With PBE0-D3(BJ)/SMD//B3LYP-D4 with 12 explicit outer waters, we obtain for the anation of [Al(H2O)6]³⁺ by C7H5O2⁻ in aqueous medium to yield [Al(C7H5O2)(H2O)5]²⁺ and H2O (ligand, in any protonation state: benzoate) (remark: the same calculation in ωB97M-V/SMD missed its lab check; the method's mean absolute error on like measurements is 2.2 log units) a log10 of the association constant at 25 °C of 3.9.
With HSE06-D3(BJ)//r²SCAN+rVV10, we obtain for the reaction Zn(CH3CN)* + CH3CN(g) → Zn(CH3CN)2* at a top Zn atom (originally bonded to 4 F and 1 O) on (10-10) surface of fluorinated wurtzite-type ZnO, 11.9 F atoms/nm² (1.34 nm² surface cell) (remark: not checked against measurements; the surface is metastable, as it has a lower form) a ΔE of ligand uptake of -0.82 eV.
Calculations on wurtzite GaN with Mg on 8.33% of the cation sites and Hf on 8.33% of the cation sites (stress-free, one quasi-random Ga40Mg4Hf4N48 cell, single domain) with r²SCAN+rVV10 (remark: this method missed its lab check) yield a piezoelectric coefficient d33 of 5.4 pm/V, a piezoelectric coefficient d31 of -2.3 pm/V, a piezoelectric coefficient d15 of -3.5 pm/V and a clamped-film piezoelectric coefficient d33,f along c of 3.85 pm/V.
With r²SCAN ΔSCF on HSE06 geometries, we obtain for an O atom (bonded to 3 Hf at 2.05 to 2.14 Å; 3.8 Å from the defect's centre; 4.1 Å into the amorphous HfO2 from the interface) at interstitial H (charge -1; 4.2 Å into the amorphous HfO2 from the interface) in a stack of amorphous HfO2 on amorphous Al2O3 (remark: atoms' shifts narrowly missed their lab check; one small model of the interface; includes a wider rearrangement of the stack) an O 1s binding energy shift relative to the average inside the defect-free amorphous HfO2 of -0.46 eV.
With r²SCAN+rVV10, we obtain for Mo(CO)6 adsorbed on a full inhibitor layer of butylphosphonic acid (bound by BuPO3H2 + OH* → PC4H10O3* + H2O; 5.4 per nm²) on amorphous Al2O3 surface bearing 7.2 OH groups per nm² (1.11 nm² supercell) (remark: not checked against measurements; one patch of a glass that a learned potential made; the reference layer relaxed to a lower form; the slab has a lower form) a molecular adsorption energy (negative if bound) of -0.47 eV.
With r²SCAN ΔSCF, we obtain for the C-C pair (CO–CSi) in α-quartz silica (charge 0, atom: Si with 3 O at 1.62 to 1.64 Å and 1 C at 1.88 Å, 1.3 Å from the defect) (remark: such values missed their lab check; the frozen core may make Si's shifts 10 to 20% too large) a change in silicon 2p binding energy from its perfect-crystal value of -0.54 eV, an initial-state contribution to the Si 2p core-level shift relative to the perfect crystal of -0.21 eV and a final-state contribution to the Si 2p core-level shift relative to the perfect crystal of -0.33 eV.
Calculations on RhCl(PF3) on CO-precovered Rh(111) (4.0 CO/nm²) (surface cell area 1.01 nm²) with rev-vdW-DF2 yield a shortest bond between an Rh atom of the adsorbate and an Rh atom of the surface of 2.46 angstrom, a shortest Cl–Rh bond length between adsorbate and surface of 2.41 angstrom, a shortest P–Rh bond length between adsorbate and surface of 2.25 angstrom, a Rh–Cl bond length in the adsorbate of 2.32 angstrom, a Rh–P bond length in the adsorbate of 2.37 angstrom and a longest F–P bond in the adsorbed species of 1.61 angstrom.
Calculations on the reaction Ru(cymene)(chd)* → Ru(cyclo[CH2CHCHCHCHCH])(cymene)* + H* on Ru(0001) precovered with 0.6 cymene per nm² (1.59 nm² cell, chd: 1,3-cyclohexadiene, cymene: p-cymene) with r²SCAN+rVV10//rev-vdW-DF2 (remark: the same calculation in rev-vdW-DF2 missed its lab check on clean surfaces' barriers; any barrier to entering the layer is left out) yield a transition-state energy relative to the gas-phase reactant of -0.92 eV.
With r2SCAN, we obtain for a P monovacancy (VP) in zincblende indium phosphide (charge-state-specific ground-state geometry) a lowest of the three principal elastic dipole components, charge +1, Fermi level pinned to the VBM (positive = lattice dilation) of -7.8 eV, a middle of the three eigenvalues of the elastic dipole P, charge state q = +1, Fermi level pinned at the VBM, P > 0 for expansion of -2.3 eV and a P_1 in the +1 charge state for E_F = E_v (elastic dipole principal values ordered P_1 ≥ P_2 ≥ P_3, positive for dilatation of the crystal) of -0.8 eV.
Calculations on the reaction Al-N + H2 → Al-H + H-N of one molecule with one Al-N bond in amorphous AlN (at one 1.79 Å bond picked for a low product, with the attacked Al bonded to 4 N, and the leaving N to 3 Al at angles of 107° and 136° to the bond) with r²SCAN+rVV10 (remark: not checked against measurements; a learned potential made the glass; the search is unsure in glasses with a metal) yield an initial-state energy (molecule next to the bond) referenced to the free gas and the bare glass of 1.23 eV.
Calculations on thermal ALD of Mo on Mo(110) from MoOF4, then chd (doses: 10 Pa for 2 s then 100 Pa for 10 s, with 5 s purges, chd: 1,3-cyclohexadiene) with a mean-field microkinetic model on r²SCAN+rVV10//rev-vdW-DF2 (worse than guessing on published processes) (remark: this model missed its lab check; saturation is unsure, as dense layers rebuild the surface; no growth of Mo, with solid MoF3 favoured; that may be false, as this functional puts deposition too far uphill) yield a net growth per cycle (GPC) of Mo at 200 °C of 0.00 atoms/nm², a net growth per cycle (GPC) of Mo at 300 °C of 0.00 atoms/nm² and a net growth per cycle (GPC) of Mo at 400 °C of 0.00 atoms/nm².
With CCSD(T)//ωB97X-D3(BJ), we obtain for gaseous Nb(OH)3 (name: trihydroxoniobium) (remark: not checked against measurements; spin-contaminated) a negative-ion vertical detachment energy of 0.81 eV.